Simulation summary

| Compound | Space group | System | Method | Remark | Result |
|---|---|---|---|---|---|
| rhombohedral AlGa3N4 | R3m, rhombohedral | neutral antisite Al on the Ga sublattice (site 2 of 3), 32-atom simulation cell | HSE06 hybrid DFT | - | average outward breathing displacement of the defect's nearest neighbours -0.045 Å; largest atomic shift in the host crystal 0.051 Å |
| tetragonal CRu2YZn2 | P4/mmm, tetragonal | substitutional P on the C site, 1 out of 4 | GGA-PBEsol | - | substitutional energy -0.97 eV |
| Cu3Au-type Ni3Sn | - | substitutional Re on the Sn site, 1 out of 8 | AM05 | - | electronic DOS in a window of about ±0.4 eV centered on the Fermi energy 0.681 states/eV per atom |
| monoclinic AuCa2Ge2(010) surface | C2/m, monoclinic | 6.6 Å thick | HSE06 hybrid DFT | - | work function 3.64 eV |
| AuCu I | - | substitutional Zn on the Cu site, 1 out of 16 | r2SCAN meta-GGA | - | lattice parameter a 2.898 Å; unit-cell edge length c 3.472 Å; average distance from the dopant site to its 12 nearest neighbors 2.768 Å; relative change in mean atomic volume 0.401 % |
| hexagonal Ge4LaRh6 | P-6m2, hexagonal | neutral interstitial N atom, 33 atoms per supercell, pure elements as reference | HSE06 hybrid DFT | doubtful: it includes the strain energy of another functional's geometry | E_form 2.46 eV |
| Ti3NSe | Cmcm | Br substituting for Se, 1 in 6 | HSE06 hybrid DFT | - | substitutional energy 2.43 eV |
| NbFeGe | Pnma | (010) surface, 7.6 Å film | GGA-PBEsol | - | surface energy 2.53 J m-2 |